Computed values

| crystal | symmetry | system | method | remark | E_form [eV atom⁻¹] |
|---|---|---|---|---|---|
| IrRu | P-6m2 | - | rSCAN | - | -0.02 |
| ScInAlN3 | P3m1 | - | DFT-LDA | - | -1.42 |
| MoZrN2 | P-3m1 | P-3m1 atomic arrangement with 62% mixed pairs | DFT (PBEsol) | - | -1.05 |
| Ti3Si5C8 | P-4 | - | DFT (r2SCAN) | - | -0.23 |
| VCoLa2S6 | P4/mmm | - | DFT (PBEsol) | - | -1.27 |
| MoCo2Sr5O10 | I4/mmm | - | PBE+U | - | -2.36 |
| Ga2SeS | R3m | - | r²SCAN+D3(BJ) | - | -0.74 |
| In4PAs3 | Pc | - | PET-MAD-S 1.6 (machine-learned potential) | - | -0.38 |
| HfTa2NbC4 | R3m | - | DFT-LDA | - | -0.82 |
| ordered PbHf0.5Ti0.5O3 | Pmm2 | - | DFT (PBEsol) | doubtful: it includes the strain energy of another functional's geometry | -2.44 |
| MoTiNa2O6 | P4/mmm | - | WC | - | -2.48 |
| AlInCd3O6 | R3m | - | DFT (r2SCAN) | doubtful: it includes the strain energy of another functional's geometry | -1.77 |